Rb2KZrSeClF4 (I4mm) was studied in r²SCAN, where its formation energy equals -2.96 eV per atom.
HfInGa2 (Cmcm) was studied in r²SCAN, where its formation energy equals -0.33 eV per atom.
NiS (P63/mmc) was studied in r²SCAN, where its formation energy equals -0.47 eV per atom. In the lab, NiS (α) shows a formation enthalpy of -82 kJ/mol.
Within r²SCAN, Ba5Ru2O9(O2) (C2/c) is found to have a formation energy of -2.27 eV per atom.
Sc2TiSi (I4/mmm) was studied in r²SCAN, where its formation energy equals -0.33 eV per atom.
Al2TiS4 (P-4m2) was studied in HSE06+D3, where its formation energy equals -1.33 eV per atom.
Within r2SCAN+rVV10, LaAl3Te6 (Cc) is found to have a formation energy of -0.83 eV per atom.
Zr2AlSb2 (P1) was studied in r2SCAN+rVV10, where its formation energy equals -0.68 eV per atom.